Simulation summary

According to PBEsol ΔSCF on r2SCAN+rVV10 geometries, a Cl atom (in Cl4Si2; bonded to Si; one of 4 alike) of the adsorbed product of the step O-H* + O-Si(SiCl3)Cl2* → (O)2Si(SiCl3)Cl* + HCl (earlier: Si2Cl6 binds at O-H and loses Cl as HCl; SiCl3 = trichlorosilyl) on amorphous InGaZnO4 with a surface OH density of 6.9 nm⁻² (coverage 0.86 per nm²) (remark: its lab check passed, but had no case like this; one small patch, and a learned potential made the glass; the surface is metastable, as it has a lower form; the product may have lower forms) has a binding energy Eb of the chlorine 2p3/2 level with respect to the vacuum level of the surface without adsorbates (calibrated to one measured line) of 205.11 eV.